Computed values

Task: estimate the ωB97M-V/SMD//B3LYP-D4 result for the first intermediate in the aqueous cleavage of the Si-N bond of SiF3-NHSiH3 (a cluster model of silicon nitride) by NH2O⁻ (3 further explicit waters, etchant at 1 mol/L, associative path; at this point: adduct).
Answer: Wiberg bond order (WBO) of the silicon–nitrogen bond to the leaving group 0.80, central Si atomic charge (IAO) 1.95 e and IAO charge q(N) of the leaving atom -1.19 e

Task: estimate the ωB97M-V/SMD//B3LYP-D4 result for the intermediate in the aqueous cleavage of the Si-N bond of Si(OH)3-NHSiH3 (a cluster model of silicon nitride) by HF (3 further explicit waters, etchant at 1 mol/L, associative path; at this point: adduct).
Answer: Wiberg bond order (WBO) of the silicon–nitrogen bond to the leaving group 0.42, central Si atomic charge (IAO) 1.91 e, IAO charge q(N) of the leaving atom -0.94 e and new-bond Si–F Wiberg index 0.52

Q: What does ωB97M-V/SMD//B3LYP-D4 give for the second intermediate in the aqueous cleavage of the Si-N bond of Si(OH)2-NH in the ring Si(OH)2NH(SiH2NH)3 (a cluster model of silicon nitride) by F⁻ (3 further explicit waters, etchant at 1 mol/L, associative path; at this point: adduct)?
A: The Wiberg bond order (WBO) of the silicon–nitrogen bond to the leaving group is 0.77, the central Si atomic charge (IAO) is 1.83 e, the IAO charge q(N) of the leaving atom is -1.19 e and the new-bond Si–F Wiberg index is 0.38.

Q: What does ωB97M-V/SMD//B3LYP-D4 give for the third transition state in the aqueous cleavage of the Si-N bond of SiF3-N(SiH3)2 (a cluster model of silicon nitride) by HF with HCl (3 further explicit waters, etchant at 1 mol/L, its parts already together, associative path; at this point: Si-O forms and H transfer)?
A: The Wiberg bond order (WBO) of the silicon–nitrogen bond to the leaving group is 0.47, the central Si atomic charge (IAO) is 2.03 e, the IAO charge q(N) of the leaving atom is -1.11 e and the Wiberg index for the partially formed Si-O bond is 0.05.

Task: estimate the ωB97M-V/SMD//B3LYP-D4 result for the second intermediate species in Si–N bond rupture through attack of HF₂⁻ on Si(NH₂)(OH)₂-N(SiH₃)₂ (a molecular model of silicon nitride) in aqueous medium (3 further explicit waters, etchant at 1 mol/L, associative path; at this point: adduct).
Answer: Wiberg bond order (WBO) of the silicon–nitrogen bond to the leaving group 0.59, central Si atomic charge (IAO) 1.84 e and IAO charge q(N) of the leaving atom -1.32 e

Task: estimate the ωB97M-V/SMD//B3LYP-D4 result for the second transition state in the aqueous cleavage of the Si-N bond of Si(NH2)3-N(CH3)SiH3 (a cluster model of SiCN) by water (helped by H3PO4) (3 further explicit waters, etchant at 1 mol/L, associative path; at this point: 2 H transfers).
Answer: Wiberg bond order (WBO) of the silicon–nitrogen bond to the leaving group 0.69, central Si atomic charge (IAO) 1.70 e and IAO charge q(N) of the leaving atom -1.01 e

Q: What does ωB97M-V/SMD//B3LYP-D4 give for the second transition state for Si-N bond cleavage in the silicon nitride cluster model SiF₃-NH₂ by H₃PO₄ in water (3 further explicit waters, etchant at 1 mol/L, associative path; at this point: H transfer)?
A: The Wiberg bond order (WBO) of the silicon–nitrogen bond to the leaving group is 0.66, the central Si atomic charge (IAO) is 2.01 e and the IAO charge q(N) of the leaving atom is -0.93 e.

Task: estimate the ωB97M-V/SMD//B3LYP-D4 result for the third intermediate in the aqueous cleavage of the Si-N bond of Si(NH2)3-N(CH3)SiH3 (a cluster model of SiCN) by OH⁻ (3 further explicit waters, etchant at 1 mol/L, associative path; at this point: adduct).
Answer: Wiberg bond order (WBO) of the silicon–nitrogen bond to the leaving group 0.44, central Si atomic charge (IAO) 1.71 e, IAO charge q(N) of the leaving atom -0.82 e and new-bond Si–O Wiberg index 0.70

Task: estimate the ωB97M-V/SMD//B3LYP-D4 result for the second intermediate in the aqueous cleavage of the Si-N bond of SiF2-NH in the ring SiF2NH(SiH2NH)2 (a cluster model of silicon nitride) by OH⁻ (3 further explicit waters, etchant at 1 mol/L, associative path; at this point: adduct).
Answer: Wiberg bond order (WBO) of the silicon–nitrogen bond to the leaving group 0.40, central Si atomic charge (IAO) 1.89 e, IAO charge q(N) of the leaving atom -0.96 e and new-bond Si–O Wiberg index 0.78

Q: What does ωB97M-V/SMD//B3LYP-D4 give for the first intermediate in the aqueous cleavage of the Si-N bond of Si(NHSiH3)2(OH)-NHSiH3 (a cluster model of silicon nitride) by F⁻ (3 further explicit waters, etchant at 1 mol/L, associative path; at this point: adduct)?
A: The Wiberg bond order (WBO) of the silicon–nitrogen bond to the leaving group is 0.73, the central Si atomic charge (IAO) is 1.76 e, the IAO charge q(N) of the leaving atom is -1.18 e and the new-bond Si–F Wiberg index is 0.39.

Q: What does ωB97M-V/SMD//B3LYP-D4 give for the third transition state for H₂SO₄-assisted hydrolysis of the Si–N bond in the silicon nitride cluster model Si(NH₂)₂F-NHSiH₃ in aqueous solution (3 further explicit waters, etchant at 1 mol/L, its parts already together, associative path; at this point: Si-O forms)?
A: The Wiberg bond order (WBO) of the silicon–nitrogen bond to the leaving group is 0.80, the central Si atomic charge (IAO) is 1.84 e, the IAO charge q(N) of the leaving atom is -1.20 e and the Wiberg index for the partially formed Si-O bond is 0.06.

Task: estimate the ωB97M-V/SMD//B3LYP-D4 result for the third transition state in the aqueous cleavage of the Si-N bond of Si(NHSiH3)2(OH)-NHSiH3 (a cluster model of silicon nitride) by water (helped by H2PO4⁻) (3 further explicit waters, etchant at 1 mol/L, associative path; at this point: Si-N breaks).
Answer: Wiberg bond order (WBO) of the silicon–nitrogen bond to the leaving group 0.23, central Si atomic charge (IAO) 1.78 e and IAO charge q(N) of the leaving atom -0.96 e

Q: What does ωB97M-V/SMD//B3LYP-D4 give for the second intermediate in the aqueous cleavage of the Si-N bond of Si(OH)3-N(CH3)2 (a cluster model of SiCN) by water (helped by H3PO4) (3 further explicit waters, etchant at 1 mol/L, associative path; at this point: adduct)?
A: The Wiberg bond order (WBO) of the silicon–nitrogen bond to the leaving group is 0.40, the central Si atomic charge (IAO) is 1.85 e and the IAO charge q(N) of the leaving atom is -0.47 e.

Task: estimate the ωB97M-V/SMD//B3LYP-D4 result for the first transition state in the aqueous cleavage of the Si-N bond of Si(NH2)3-NHCH3 (a cluster model of SiCN) by acid hydrolysis with H3O⁺ (3 further explicit waters, etchant at 1 mol/L, associative path; at this point: Si-O forms).
Answer: Wiberg bond order (WBO) of the silicon–nitrogen bond to the leaving group 0.48, central Si atomic charge (IAO) 1.74 e, IAO charge q(N) of the leaving atom -0.62 e and Wiberg index for the partially formed Si-O bond 0.18

Q: What does ωB97M-V/SMD//B3LYP-D4 give for the fourth transition state in the aqueous cleavage of the Si-N bond of Si(NH2)2-NH in the ring Si(NH2)2NH(SiH2NH) (a cluster model of silicon nitride) by acid hydrolysis with H3O⁺ (3 further explicit waters, etchant at 1 mol/L, associative path; at this point: 2 H transfers)?
A: The Wiberg bond order (WBO) of the silicon–nitrogen bond to the leaving group is 0.51, the central Si atomic charge (IAO) is 1.75 e and the IAO charge q(N) of the leaving atom is -1.05 e.

Q: What does ωB97M-V/SMD//B3LYP-D4 give for the third transition state in the aqueous cleavage of the Si-N bond of Si(OH)3-NH2 (a cluster model of silicon nitride) by water (helped by NH3) (3 further explicit waters, etchant at 1 mol/L, associative path; at this point: Si-N breaks)?
A: The Wiberg bond order (WBO) of the silicon–nitrogen bond to the leaving group is 0.18, the central Si atomic charge (IAO) is 1.89 e and the IAO charge q(N) of the leaving atom is -0.82 e.

Q: What does ωB97M-V/SMD//B3LYP-D4 give for the third transition state in the aqueous cleavage of the Si-N bond of Si(NH2)3-NHSiH3 (a cluster model of silicon nitride) by F⁻ with NH4⁺ (3 further explicit waters, etchant at 1 mol/L, its parts already together, associative path; at this point: Si-N breaks)?
A: The Wiberg bond order (WBO) of the silicon–nitrogen bond to the leaving group is 0.17, the central Si atomic charge (IAO) is 1.82 e and the IAO charge q(N) of the leaving atom is -1.00 e.

Q: What does ωB97M-V/SMD//B3LYP-D4 give for the second intermediate in the aqueous cleavage of the Si-N bond of Si(NH2)2-NH in the ring Si(NH2)2NH(SiH2NH) (a cluster model of silicon nitride) by HF2⁻ (3 further explicit waters, etchant at 1 mol/L, associative path; at this point: adduct)?
A: The Wiberg bond order (WBO) of the silicon–nitrogen bond to the leaving group is 0.30, the central Si atomic charge (IAO) is 1.78 e, the IAO charge q(N) of the leaving atom is -0.99 e and the new-bond Si–F Wiberg index is 0.52.

Task: estimate the ωB97M-V/SMD//B3LYP-D4 result for the fifth transition state in the aqueous cleavage of the Si-N bond of Si(NHSiH3)2F-NHSiH3 (a cluster model of silicon nitride) by water (helped by H3PO4) (3 further explicit waters, etchant at 1 mol/L, associative path; at this point: H transfer).
Answer: Wiberg bond order (WBO) of the silicon–nitrogen bond to the leaving group 0.45, central Si atomic charge (IAO) 1.78 e and IAO charge q(N) of the leaving atom -0.92 e

Task: estimate the ωB97M-V/SMD//B3LYP-D4 result for the fourth transition state in the aqueous cleavage of the Si-N bond of Si(NH2)(OH)2-N(SiH3)2 (a cluster model of silicon nitride) by HF (3 further explicit waters, etchant at 1 mol/L, associative path; at this point: Si-N breaks).
Answer: Wiberg bond order (WBO) of the silicon–nitrogen bond to the leaving group 0.23, central Si atomic charge (IAO) 1.87 e and IAO charge q(N) of the leaving atom -1.13 e

Task: estimate the ωB97M-V/SMD//B3LYP-D4 result for the third transition state in the aqueous cleavage of the Si-N bond of SiF3-NHSiH3 (a cluster model of silicon nitride) by NH2OH (by its O) (3 further explicit waters, etchant at 1 mol/L, associative path; at this point: Si-O forms).
Answer: Wiberg bond order (WBO) of the silicon–nitrogen bond to the leaving group 0.72, central Si atomic charge (IAO) 1.92 e, IAO charge q(N) of the leaving atom -1.19 e and Wiberg index for the partially formed Si-O bond 0.16

Q: What does ωB97M-V/SMD//B3LYP-D4 give for the fifth intermediate in the aqueous cleavage of the Si-N bond of Si(NH2)F2-N(SiH3)2 (a cluster model of silicon nitride) by water (helped by H3PO4) (3 further explicit waters, etchant at 1 mol/L, associative path; at this point: adduct)?
A: The Wiberg bond order (WBO) of the silicon–nitrogen bond to the leaving group is 0.48, the central Si atomic charge (IAO) is 1.93 e, the IAO charge q(N) of the leaving atom is -1.10 e and the new-bond Si–O Wiberg index is 0.83.

Q: What does ωB97M-V/SMD//B3LYP-D4 give for the second intermediate species in Si–N bond rupture through attack of OH⁻ on Si(NH₂)₂F-NHSiH₃ (a molecular model of silicon nitride) in aqueous medium (1 further explicit water, etchant at 1 mol/L, associative path; at this point: adduct)?
A: The Wiberg bond order (WBO) of the silicon–nitrogen bond to the leaving group is 0.34, the central Si atomic charge (IAO) is 1.80 e, the IAO charge q(N) of the leaving atom is -0.98 e and the new-bond Si–O Wiberg index is 0.73.

Q: What does ωB97M-V/SMD//B3LYP-D4 give for the second intermediate minimum on the reaction path for Si–N bond rupture by H2O with NH₃ assistance in the water-solvated SiN_x model cluster SiF₃-N(SiH₃)₂ (3 further explicit waters, etchant at 1 mol/L, associative path; at this point: adduct)?
A: The Wiberg bond order (WBO) of the silicon–nitrogen bond to the leaving group is 0.72, the central Si atomic charge (IAO) is 1.95 e, the IAO charge q(N) of the leaving atom is -1.33 e and the new-bond Si–O Wiberg index is 0.66.

Task: estimate the ωB97M-V/SMD//B3LYP-D4 result for the first transition state in the aqueous cleavage of the Si-N bond of Si(OH)3-NHSiF3 (a cluster model of silicon nitride) by HF with H3O⁺ (3 further explicit waters, etchant at 1 mol/L, its parts already together, associative path; at this point: Si-F forms and H transfer).
Answer: Wiberg bond order (WBO) of the silicon–nitrogen bond to the leaving group 0.71, central Si atomic charge (IAO) 1.89 e, IAO charge q(N) of the leaving atom -1.22 e and Wiberg index for the partially formed Si-F bond 0.20

Task: estimate the ωB97M-V/SMD//B3LYP-D4 result for the third transition state for Si–N bond cleavage by aqueous H₃PO₄ in the silicon nitride cluster model Si(NH₂)₂(OH)-N(SiH₃)₂ (3 further explicit waters, etchant at 1 mol/L, associative path; at this point: Si-N breaks).
Answer: Wiberg bond order (WBO) of the silicon–nitrogen bond to the leaving group 0.18, central Si atomic charge (IAO) 1.83 e and IAO charge q(N) of the leaving atom -1.15 e

Q: What does ωB97M-V/SMD//B3LYP-D4 give for the third transition state for Si–N bond cleavage by aqueous NH₃ in the silicon nitride cluster model Si(OH)₃-NHSiH₃ (3 further explicit waters, etchant at 1 mol/L, associative path; at this point: Si-N forms)?
A: The Wiberg bond order (WBO) of the silicon–nitrogen bond to the leaving group is 0.43, the central Si atomic charge (IAO) is 1.83 e, the IAO charge q(N) of the leaving atom is -0.93 e and the Wiberg index for the partially formed Si-N bond is 0.12.

Q: What does ωB97M-V/SMD//B3LYP-D4 give for the first intermediate in the aqueous cleavage of the Si-N bond of Si(NH2)3-N(SiH3)2 (a cluster model of silicon nitride) by two HF (3 further explicit waters, etchant at 1 mol/L, its parts already together, associative path; at this point: adduct)?
A: The Wiberg bond order (WBO) of the silicon–nitrogen bond to the leaving group is 0.72, the central Si atomic charge (IAO) is 1.76 e, the IAO charge q(N) of the leaving atom is -1.32 e and the new-bond Si–F Wiberg index is 0.45.

Task: estimate the ωB97M-V/SMD//B3LYP-D4 result for the first intermediate of Si-N bond cleavage by OH⁻ in the silicon nitride cluster model SiF₃-NHSi(OH)₃ in aqueous solution (3 further explicit waters, etchant at 1 mol/L, associative path; at this point: adduct).
Answer: Wiberg bond order (WBO) of the silicon–nitrogen bond to the leaving group 0.72, central Si atomic charge (IAO) 1.95 e, IAO charge q(N) of the leaving atom -1.21 e and new-bond Si–O Wiberg index 0.68

Task: estimate the ωB97M-V/SMD//B3LYP-D4 result for the first transition state in the aqueous cleavage of the Si-N bond of Si(NH2)3-N(SiH3)2 (a cluster model of silicon nitride) by H2F3⁻ (3 further explicit waters, etchant at 1 mol/L, associative path; at this point: Si-F forms).
Answer: Wiberg bond order (WBO) of the silicon–nitrogen bond to the leaving group 0.76, central Si atomic charge (IAO) 1.73 e, IAO charge q(N) of the leaving atom -1.32 e and Wiberg index for the partially formed Si-F bond 0.13

Q: What does ωB97M-V/SMD//B3LYP-D4 give for the intermediate in the aqueous cleavage of the Si-N bond of Si(NH2)3-NHSiF3 (a cluster model of silicon nitride) by OH⁻ (3 further explicit waters, etchant at 1 mol/L, associative path; at this point: adduct)?
A: The Wiberg bond order (WBO) of the silicon–nitrogen bond to the leaving group is 0.50, the central Si atomic charge (IAO) is 1.71 e, the IAO charge q(N) of the leaving atom is -1.22 e and the new-bond Si–O Wiberg index is 0.51.

Q: What does ωB97M-V/SMD//B3LYP-D4 give for the fifth intermediate in the aqueous cleavage of the Si-N bond of Si(NH2)3-N(CH3)SiH3 (a cluster model of SiCN) by HF with H3O⁺ (3 further explicit waters, etchant at 1 mol/L, its parts already together, associative path; at this point: adduct)?
A: The Wiberg bond order (WBO) of the silicon–nitrogen bond to the leaving group is 0.42, the central Si atomic charge (IAO) is 1.76 e and the IAO charge q(N) of the leaving atom is -0.76 e.